Calculations on ordered Sc3Al0.5Ga0.5O (Fmmm, orthorhombic) with DFT (r2SCAN) yield a mean separation ⟨d⟩ between aluminum and its 16 closest neighbors of 3.262 Å.